- ScPt2Si2 (scandium platinum silicide) [P4/nmm, tetragonal], (100)-oriented surface, 7.7 Å film: r2SCAN work function 4.54 eV